TASK on r2SCAN+rVV10 geometries run on MFM capacitor at V = 0 (film: Pca21 Hf0.5Zr0.5O2 (001), both electrodes: TiN (111) with Ti termination), 8 cation planes thick, ordered alloy, rock-salt TiN strained to fit the film, abrupt single-domain model, polarization counted from cubic fluorite, with Y in place of all the outermost cations and 1/2 O removed for each outermost cation at its top interface, polarized toward the top interface (remark: not checked against measurements; the reference film became distorted at an interface) finished: top-interface CBO shift from the stoichiometric-interface value = 0.08 eV
r2SCAN run on indium gallium oxide (amorphous, 1 In per 2 Ga), In atom (bonded to 5 O; 3.80 Å from the defect) at an O vacancy (charge +2; the missing O was bonded to 2 In and 2 Ga; nearest metals Ga at 2.3 Å, In at 2.4 Å, Ga at 2.4 Å, In at 2.4 Å and Ga at 3.3 Å) (remark: not checked against measurements; a learned potential made the glass; without the cell's charged background, about 0.2 eV higher per unit of positive charge; with the core hole its sign may differ) finished: initial-state contribution to the In 1s binding energy shift from the average over In atoms in the defect-free film = -0.07 eV, ΔEB(In 1s, initial state) with respect to the same site in the defect-free cell = 0.19 eV